Simulation summary

VOs (Pm-3m); r2SCAN meta-GGA; site-projected magnetic moment of V: 0.82 Bohr magnetons; site-projected magnetic moment of Os: -0.15 Bohr magnetons
Sc4FeCo3 (I4/mmm); r2SCAN meta-GGA; site-projected magnetic moment of Fe: 2.24 Bohr magnetons
Cr2GeVTe6 (R3); r²SCAN+rVV10; site-projected magnetic moment of V: 2.00 Bohr magnetons
PbFCl-type EuBrF; r2SCAN meta-GGA; site-projected magnetic moment of Eu: 6.78 Bohr magnetons
Cs3PaPu2S6 (C2/m); r²SCAN+rVV10; site-projected magnetic moment of Pa: 1.00 Bohr magnetons; site-projected magnetic moment of Pu: 4.98 Bohr magnetons
NiPd4Pt4 (I4/mmm); r2SCAN meta-GGA; site-projected magnetic moment of Ni: 1.14 Bohr magnetons; site-projected magnetic moment of Pd: 0.37 Bohr magnetons; site-projected magnetic moment of Pt: 0.47 Bohr magnetons
Ni6RhPt5 (Immm); r2SCAN meta-GGA; site-projected magnetic moment of Rh: 0.93 Bohr magnetons
Ni3Ir (P6_3/mmc); r2SCAN meta-GGA; site-projected magnetic moment of Ni: 0.91 Bohr magnetons; site-projected magnetic moment of Ir: 0.93 Bohr magnetons
Y6NiIr (Pmc2_1); r2SCAN meta-GGA; site-projected magnetic moment of Ni: 0.07 Bohr magnetons; site-projected magnetic moment of Ir: 0.03 Bohr magnetons
RbAgMnBr6 (P312); r²SCAN+U+rVV10; site-projected magnetic moment of Ag: -0.44 Bohr magnetons; site-projected magnetic moment of Mn: 4.44 Bohr magnetons; site-projected magnetic moment of Br: -0.17 Bohr magnetons
Sc3In (Pmmn); r2SCAN meta-GGA; site-projected magnetic moment of In: -0.06 Bohr magnetons
Rb2KCdF6 (P-1); r2SCAN meta-GGA; site-projected magnetic moment of Cd: 0.21 Bohr magnetons
CuFe2O4 (P4_122); r²SCAN+U; site-projected magnetic moment of Cu: 0.63 Bohr magnetons
NpSi (Pnma); r2SCAN meta-GGA; site-projected magnetic moment of Np: 3.86 Bohr magnetons; site-projected magnetic moment of Si: -0.04 Bohr magnetons
Rb2HgPaCl6 (R3); r²SCAN+rVV10; site-projected magnetic moment of Pa: 0.93 Bohr magnetons
NaBa2CeF8 (I-4m2); r²SCAN+U; site-projected magnetic moment of Ce: 0.95 Bohr magnetons